Computed values

r²SCAN+rVV10 run on Zr6N (space group P-31m, trigonal) finished: work of adhesion to Mg(0001) by r2SCAN+rVV10 = 2.64 J/m²
r²SCAN+rVV10 run on LiNi4Cd8 (space group I4/mmm) finished: work of adhesion to Mg(0001) by r2SCAN+rVV10 = 2.35 J/m², wetting ratio with Mg(0001) by r2SCAN+rVV10 = 1.661
r²SCAN+rVV10 run on Hf6N (space group P-31m, trigonal) finished: work of adhesion to Mg(0001) by r2SCAN+rVV10 = 2.79 J/m², energy of the interface with Mg(0001) by r2SCAN+rVV10 = 0.29 J/m², wetting ratio with Mg(0001) by r2SCAN+rVV10 = 1.969
r²SCAN+rVV10 run on CuNbTe2 (space group P63mc, hexagonal), partner: Mg(0001), face: (0 0 1) finished: work of adhesion to Mg(0001) by r2SCAN+rVV10 = 2.04 J/m²
r²SCAN+rVV10 run on Er2AlSi3 (space group Pnma, orthorhombic), partner: Mg(0001), face: (0 1 0) finished: work of adhesion to Mg(0001) by r2SCAN+rVV10 = 1.65 J/m²
r²SCAN+rVV10 run on δ3-molybdenum mononitride finished: work of adhesion to Mg(0001) by r2SCAN+rVV10 = 2.27 J/m², wetting ratio with Mg(0001) by r2SCAN+rVV10 = 1.599
r²SCAN+rVV10 run on Sr3MgO (space group Pm-3m) finished: work of adhesion to Mg(0001) by r2SCAN+rVV10 = 1.03 J/m², wetting ratio with Mg(0001) by r2SCAN+rVV10 = 0.725
r²SCAN+rVV10 run on CoBe3 (space group I4/mmm, tetragonal), partner: Mg(0001), face: (1 1 2) finished: work of adhesion to Mg(0001) by r2SCAN+rVV10 = 2.56 J/m², wetting ratio with Mg(0001) by r2SCAN+rVV10 = 1.804, energy of the interface with Mg(0001) by r2SCAN+rVV10 = 0.94 J/m²